DFT results

Hf4TiMo [Amm2], at 4 GPa by r²SCAN → longest distance from Mo to its first shell of neighbours 2.913 Å, change in volume -3.101 %
MoOs3 [No. 59] by r²SCAN → longest distance from Mo to its first shell of neighbours 2.772 Å